compound  symmetry  case  theory  result  experimental value
Zn$_{16}$O$_{15}$Se  Cm  -  r²SCAN  ρ$_{calc}$ 5.76 g/cm³; energy relative to the most stable decomposition products 35 meV atom⁻¹; cohesive energy 3.70 eV per atom  -
Ba3Si2As4  C2/c  -  r²SCAN  ρ$_{calc}$ 4.61 g/cm³; energy relative to the most stable decomposition products -14 meV atom⁻¹; cohesive energy 3.98 eV per atom  -
Ca$_{3}$Pt$_{4}$Al$_{7}$  C2/m  -  r²SCAN  ρ$_{calc}$ 7.00 g/cm³; energy relative to the most stable decomposition products 48 meV atom⁻¹; cohesive energy 4.79 eV per atom; DOS at E$_{F}$ 0.36 per eV per atom  -
L12 ScAl3  Pm-3m  -  r²SCAN  ρ$_{calc}$ 3.06 g/cm³; cohesive energy 4.18 eV per atom; DOS at E$_{F}$ 0.297 per eV per atom  density 3.032 g/cm³ (X-ray density)
Nb$_{2}$BN  Cmcm  -  r²SCAN  ρ$_{calc}$ 7.92 g/cm³; energy relative to the most stable decomposition products 33 meV atom⁻¹; cohesive energy 7.02 eV per atom; DOS at E$_{F}$ 0.26 per eV per atom  density 7.85 g/cm³ (orthorhombic, powder, X-ray density, nitrogen-deficient Nb2BN(1-x), X-ray diffraction)
thallium antimonide  P6$_{3}$mc  -  r2SCAN+rVV10  ρ$_{calc}$ 7.37 g/cm³; energy relative to the most stable decomposition products 171 meV atom⁻¹; cohesive energy 2.43 eV per atom; DOS at E$_{F}$ 0.04 per eV per atom  -
calcite-type scandium orthoborate  R-3c  spin polarisation off  r²SCAN  ρ$_{calc}$ 3.44 g/cm³; cohesive energy 7.02 eV per atom  ScBO3 (calcite type, R-3c): density 3.45 g/cm³
lithium metaarsenate  C2/c  -  r²SCAN  ρ$_{calc}$ 3.71 g/cm³; energy relative to the most stable decomposition products 35 meV atom⁻¹; cohesive energy 4.25 eV per atom  density 3.66 g/cm³ (single crystal, pycnometry)
Cd$_{32}$GaSe$_{8}$S$_{24}$  Cm  spin polarisation off  r2SCAN+rVV10  ρ$_{calc}$ 5.03 g/cm³; cohesive energy 2.89 eV per atom; DOS at E$_{F}$ 0.048 per eV per atom  -
Ca$_{3}$PdP$_{2}$  Pnma  -  r²SCAN  ρ$_{calc}$ 3.53 g/cm³; energy relative to the most stable decomposition products 11 meV atom⁻¹; cohesive energy 4.06 eV per atom  -
ScZr$_{6}$N$_{8}$  Fm-3m  -  r²SCAN  ρ$_{calc}$ 6.25 g/cm³; energy relative to the most stable decomposition products 28 meV atom⁻¹; cohesive energy 6.99 eV per atom; DOS at E$_{F}$ 0.16 per eV per atom  -
YSiO  P4/nmm  -  r²SCAN  ρ$_{calc}$ 4.11 g/cm³; energy relative to the most stable decomposition products 153 meV atom⁻¹; cohesive energy 6.09 eV per atom; DOS at E$_{F}$ 0.19 per eV per atom  -
Ge$_{15}$RuTe$_{8}$Se$_{8}$  P1  -  r²SCAN  ρ$_{calc}$ 5.84 g/cm³; energy relative to the most stable decomposition products 119 meV atom⁻¹; cohesive energy 3.28 eV per atom  -
BaPtSi  P2$_{1}$3  -  r2SCAN+rVV10  ρ$_{calc}$ 8.14 g/cm³; energy relative to the most stable decomposition products -179 meV atom⁻¹; cohesive energy 5.44 eV per atom; DOS at E$_{F}$ 0.20 per eV per atom  -
Sr7Zr8Sn(BO3)16  R-3  -  r2SCAN0  ρ$_{calc}$ 4.13 g/cm³; energy relative to the most stable decomposition products 24 meV atom⁻¹  -
kyanite (Al$_{2}$SiO$_{5}$)  -  -  r²SCAN  ρ$_{calc}$ 3.67 g/cm³; energy relative to the most stable decomposition products -6 meV atom⁻¹; cohesive energy 6.46 eV per atom  density 3.68 g/cm³ (kyanite, 298 K)
neodymium oxyselenide  P-3m1  -  optB86b-vdW  ρ$_{calc}$ 6.84 g/cm³; energy relative to the most stable decomposition products -115 meV atom⁻¹  -
hexagonal SmFe₄Co  P6̄m2, hexagonal  -  r²SCAN  ρ$_{calc}$ 7.99 g/cm³; energy relative to the most stable decomposition products 69 meV atom⁻¹; DOS at E$_{F}$ 0.59 per eV per atom  -
Sc$_{4}$C$_{5}$  Pbam  -  r²SCAN  ρ$_{calc}$ 3.45 g/cm³; energy relative to the most stable decomposition products 19 meV atom⁻¹; cohesive energy 6.57 eV per atom; DOS at E$_{F}$ 0.31 per eV per atom  -
Ni$_{8}$Si  I4/mmm  -  PBEsol  ρ$_{calc}$ 8.87 g/cm³; energy relative to the most stable decomposition products 19 meV atom⁻¹; DOS at E$_{F}$ 1.12 per eV per atom  -
Ba$_{3}$Dy$_{2}$O$_{6}$  I4/mmm  -  r²SCAN  ρ$_{calc}$ 6.74 g/cm³; energy relative to the most stable decomposition products 44 meV atom⁻¹  -
Ag2CdSnS4  I-42m  -  r2SCAN+rVV10  ρ$_{calc}$ 4.94 g/cm³; energy relative to the most stable decomposition products 13 meV atom⁻¹; cohesive energy 3.36 eV per atom  Ag2CdSnS4 (orthorhombic, Cmc21): density 4.9521 g/cm³ (X-ray density)
Mn$_{3}$GaAl$_{2}$  Cmmm  -  r²SCAN  ρ$_{calc}$ 5.72 g/cm³; energy relative to the most stable decomposition products 0 meV atom⁻¹; cohesive energy 3.58 eV per atom; DOS at E$_{F}$ 0.35 per eV per atom  -
CaCu  P2$_{1}$/m  -  r²SCAN  ρ$_{calc}$ 3.65 g/cm³; energy relative to the most stable decomposition products -10 meV atom⁻¹; cohesive energy 3.10 eV per atom; DOS at E$_{F}$ 0.48 per eV per atom  density 3.53 g/cm³ (β, X-ray diffraction)